galena (lead sulfide) (space group Fm-3m), point defect Ag_i / HSE / distance between Ag and its nearest neighbor S in the +1 charge state 2.61 angstrom